Computed values

[hybrid DFT (HSE06)] CuPtY2 [No. 225]: formation enthalpy = -0.8 eV per atom
[r²SCAN+SOC] CdHg4S3Se2 [No. 107]: formation enthalpy = -0.2 eV per atom
[DFT (r2SCAN)] KSnP [P3m1]: formation enthalpy = -0.4 eV per atom
[rVV10] AlCrS3 [No. 36]: formation enthalpy = -1.0 eV per atom
[PET-MAD-S 1.6 (machine-learned potential)] ordered Sn0.1Si0.4Ge0.5 [No. 44]: formation enthalpy = 0.0 eV per atom
[r²SCAN+rVV10] SnPbZn2SeTe3 [Pm]: formation enthalpy = -0.4 eV per atom
[RPA@r²SCAN] NSc2 [No. 164]: formation enthalpy = -1.3 eV per atom
[AM05] MoRh5 [No. 189] (remark: doubtful: it includes the strain energy of another functional's geometry): formation enthalpy = -0.2 eV per atom
[PET-MAD-S 1.6 (machine-learned potential)] F2HfTe [No. 160]: formation enthalpy = -2.6 eV per atom
[DFT-LDA] Al4Ga3InN8 [No. 156]: formation enthalpy = -1.1 eV per atom
[DFT (r2SCAN)] Mg2SSe3TeZn3 [No. 8]: formation enthalpy = -1.0 eV per atom
[r²SCAN+D3(BJ)] B2ClFSe2 [No. 38]: formation enthalpy = -1.0 eV per atom
[DFT (r2SCAN)] CaINSr [No. 166]: formation enthalpy = -1.4 eV per atom
[DFT (PBEsol)] CdCu2SeSiTe3 [No. 8]: formation enthalpy = -0.2 eV per atom
[BLYP] KRuSe2 [No. 160]: formation enthalpy = -0.5 eV per atom
[PET-OMat-S (machine-learned potential)] La2Ru4Si3GeN2 [Amm2]: formation enthalpy = -0.8 eV per atom
[DFT (r2SCAN)] CdMgO4Zn2 [No. 121]: formation enthalpy = -1.8 eV per atom
[DFT (r2SCAN)] red lead (Pb3O4) [No. 14] (remark: doubtful: it includes the strain energy of another functional's geometry): formation enthalpy = -1.1 eV per atom [experimental value: Pb3O4 (tetragonal, P42/mbc): formation enthalpy = -734.7 kJ/mol (298 K)]
[MACE-MPA-0 (machine-learned potential)] Bi3Hf4Sb3Sn2 [No. 42]: formation enthalpy = -0.2 eV per atom
[DFT (r2SCAN)] Cs4H4S3Te [No. 8]: formation enthalpy = -0.7 eV per atom
[DFT (r2SCAN)] Al4Cu2Ir [No. 65]: formation enthalpy = -0.5 eV per atom
[DFT (r2SCAN)] RuGe [R-3m]: formation enthalpy = 0.2 eV per atom
[PET-OMat-S (machine-learned potential)] AsBi4GaIn4 [No. 160]: formation enthalpy = 0.0 eV per atom
[SevenNet-0 (machine-learned potential)] Ba2InMg3 [No. 166]: formation enthalpy = -0.2 eV per atom
[DFT (r2SCAN)] La3Zn2 [No. 71]: formation enthalpy = -0.2 eV per atom
[hybrid DFT (HSE06)] CNTa2 [No. 38]: formation enthalpy = -0.8 eV per atom
[optB86b-vdW] Y2CuZn [P4/mmm]: formation enthalpy = -0.3 eV per atom
[rMS-RPBEl] CaO8P2Zr [No. 12]: formation enthalpy = -2.7 eV per atom
[MACE-MPA-0 (machine-learned potential)] Ni4PdZn5 [No. 123] (remark: doubtful: it relaxed to a cell whose proportions differ from the given one's by over 8%): formation enthalpy = -0.3 eV per atom
[DFT-LDA] KAgO [P4/nmm]: formation enthalpy = -0.6 eV per atom
[mBEEF] LiRu2Si [No. 225]: formation enthalpy = -0.4 eV per atom
[hybrid DFT (HSE06)] BGa3P4 [No. 160] (remark: doubtful: it includes the strain energy of another functional's geometry): formation enthalpy = -0.3 eV per atom